r2SCAN on r2SCAN+rVV10 geometries predicts that the reaction Si-H + HBr → Si-Br + H2 of one molecule with one Si-H bond in a-SiN:H with 20 at.% H (Si44N62H26 model) (for a single 1.48 Å bond chosen for its low-energy transition state, bond lengths at the attacked atom Si–H 1.48 Å and Si–N 1.72, 1.73 and 1.75 Å, departing H bound to 1 Si) (remark: barely checked against measurements; the glass is a bond-switching model; probably about 0.2 eV too low, to judge by coupled cluster on molecules) has a transition-state energy (relative to the free gas and the empty glass) of 1.14 eV and an activation barrier (from the molecule's lowest state beside the bond) of 1.52 eV.
r2SCAN+rVV10 predicts that the reaction Si-O + HF → Si-F + H-O of one molecule with one Si-O bond in glassy SiO2 of low density (on average for 3 bonds taken as representative) (remark: barely checked against measurements; the glass is a bond-switching model; probably about 0.2 eV too low, to judge by coupled cluster on molecules; at some sites the attacked bond doesn't fully break) has a transition-state energy (relative to the free gas and the empty glass) of 0.88 eV and an activation barrier (from the molecule's lowest state beside the bond) of 1.20 eV.
ωB97M-V//r2SCAN+rVV10 gives the reaction [C2H2N3]* + HfCl4 → Cl* + [C2H2N3]HfCl3 at a full inhibitor layer of 1,2,4-triazole (bound by triazole + NH2* → C2H2N3* + NH3; 3.4 per nm²) on a-Si3N4 with 4.3 NH2/nm² and 4.3 NH/nm² (slab cell with a surface area of 1.16 nm²) (remark: not checked against measurements; its edge-sharing tetrahedra may be unusually reactive; one patch of a glass that a learned potential made; the slab has a lower form) a transition-state energy (relative to the separated reactants) of 0.49 eV, an activation barrier (from the adsorbed state) of 2.29 eV, a reaction energy (from the separated reactants to the adsorbed products) of -0.74 eV and a reaction energy (from the separated reactants to the separated products) of 0.19 eV.
PBE0-D3(BJ) on r2SCAN+rVV10 geometries predicts that the reaction Si-OH + HF → Si-F + H2O of one molecule with one Si-OH bond in amorphous SiO2 with one OH group to six Si (modelled as Si36O75H6) (at one 1.61 Å bond picked as typical, with the attacked Si bonded to 4 O, and the leaving O to 1 H and 1 Si at an angle of 127° to the bond) (remark: barely checked against measurements; the glass is a bond-switching model; probably about 0.2 eV too low, to judge by coupled cluster on molecules; the highest of 2 saddles) has a transition-state energy (relative to the free gas and the empty glass) of 0.74 eV and an activation barrier (from the molecule's lowest state beside the bond) of 1.19 eV.
rev-vdW-DF2//r2SCAN+rVV10 gives the reaction [C4H9S]* + Ru(EtCp)2 → EtCp* + [C4H9S]Ru(EtCp) (Ru(EtCp)2 = bis(ethylcyclopentadienyl)ruthenium) at a full inhibitor layer of butanethiol (bound by BuSH + OH* → C4H9S* + H2O; 5.2 per nm²) on amorphous InGaZnO4 with 6.9×10¹⁴ OH/cm² (slab cell with a surface area of 1.16 nm²) (remark: not checked against measurements; from a constrained structure, not a true saddle; one patch of a glass that a learned potential made; the slab has a lower form) a transition-state energy (relative to the separated reactants) of 2.72 eV and an activation barrier (from the adsorbed state) of 3.35 eV.
r2SCAN+rVV10 gives the reaction Hf(NMe2)4 → HfC8H24N4(H)* (in which the surface's O-H bond parts, with what it took from the surface in brackets; Hf(NMe2)4 = tetrakis(dimethylamido)hafnium) at a full inhibitor layer of 1,2,4-triazole (bound by triazole + OH* → C2H2N3* + H2O; 4.2 per nm²) on amorphous HfO2 with 6.7 OH per nm² (1.19 nm² cell) (remark: not checked against measurements; one patch of a glass that a learned potential made) a transition-state energy (relative to the separated reactants) of -0.83 eV, an activation barrier (from the adsorbed state) of 0.50 eV, a shift of the transition-state energy by the inhibitor (inhibited less uninhibited surface, each at its best site) of 1.62 eV and a reaction energy (from the separated reactants to the adsorbed products) of -2.08 eV.
rev-vdW-DF2//r2SCAN+rVV10 gives the reaction [C4H9O3P]H* + MoO2Cl2 → [C4H9O3P]MoO2Cl* + HCl at a full inhibitor layer of butylphosphonic acid (bound by BuPO3H2 + OH* → PC4H10O3* + H2O; 3.4 per nm²), less one molecule per cell, on a-MoO3 with 4.1 OH/nm² (Mo native oxide model) (slab cell with a surface area of 1.46 nm²) (remark: not checked against measurements; a structure isn't fully relaxed; from a constrained structure, not a true saddle; one patch of a glass that a learned potential made; the reference layer relaxed to a lower form) a transition-state energy (relative to the separated reactants) of 0.18 eV and an activation barrier (from the adsorbed state) of 0.74 eV.
rev-vdW-DF2//r2SCAN+rVV10 predicts that the reaction [C2H3O2]* + Hf(NEtMe)4 → NEtMe* + [C2H3O2]Hf(NEtMe)3* (Hf(NEtMe)4 = tetrakis(ethylmethylamido)hafnium) at a full inhibitor layer of acetic acid (bound by AcOH → C2H3O2* + ½ H2; 7.4 per nm²) on bare W(110) (1.48 nm² cell) (remark: not checked against measurements; a surface atom is drawn up, over an unknown barrier; from a constrained structure, not a true saddle) has a transition-state energy (relative to the separated reactants) of 7.79 eV and an activation barrier (from the adsorbed state) of 8.36 eV.
HSE06-D3(BJ)//r2SCAN+rVV10 gives the reaction O-[C6H11]* + HfCl4 → O-HfCl3* + [C6H11]Cl at a full inhibitor layer of 3-hexyne (bound by hexyne + H* → C6H11*; 2.7 per nm²), less one molecule per cell, on amorphous TiO2 with 4.1×10¹⁴ OH/cm² (slab cell with a surface area of 1.46 nm²) (remark: not checked against measurements; from a constrained structure, not a true saddle; one patch of a glass that a learned potential made) a transition-state energy (relative to the separated reactants) of -0.03 eV and an activation barrier (from the adsorbed state) of 2.40 eV.
optB88-vdW//r2SCAN+rVV10 predicts that the reaction [C4H9S]* + Hf(NMe2)4 → NMe2* + [C4H9S]Hf(NMe2)3 (Hf(NMe2)4 = tetrakis(dimethylamido)hafnium) at a full inhibitor layer of butanethiol (bound by BuSH → C4H9S* + ½ H2; 5.6 per nm²), less one molecule per cell, on TiN (100), bare (slab cell with a surface area of 1.78 nm²) (remark: not checked against measurements; from a constrained structure, not a true saddle; the reference layer relaxed to a lower form) has a transition-state energy (relative to the separated reactants) of 2.67 eV.
rev-vdW-DF2//r2SCAN+rVV10 gives the reaction RuCp2 → C10H9Ru* + H* (by C-H scission; RuCp2 = bis(cyclopentadienyl)ruthenium) at a full inhibitor layer of acetic acid (bound by AcOH → C2H3O2* + ½ H2; 7.6 per nm²), less one molecule per cell, on clean ruthenium (0001) surface (slab cell with a surface area of 1.57 nm²) (remark: not checked against measurements) a transition-state energy (relative to the separated reactants) of 2.58 eV, an activation barrier (from the adsorbed state) of 2.98 eV, a shift of the transition-state energy by the inhibitor (inhibited less uninhibited surface, each at its best site) of 4.30 eV and a reaction energy (from the separated reactants to the adsorbed products) of 2.42 eV.
r2SCAN+rVV10 predicts that the reaction [C4H9S]* + Ru(tmm)(CO)3 → [C4H9S]Ru(tmm)(CO)2* + CO (Ru(tmm)(CO)3 = tricarbonyl(trimethylenemethane)ruthenium) at a full inhibitor layer of butanethiol (bound by BuSH + OH* → C4H9S* + H2O; 5.6 per nm²) on Cu2O(100) with 5.6 bridging OH per nm² (a model of copper's native oxide) (1.43 nm² cell) (remark: not checked against measurements; from a constrained structure, not a true saddle) has a transition-state energy (relative to the separated reactants) of 5.63 eV and an activation barrier (from the adsorbed state) of 6.01 eV.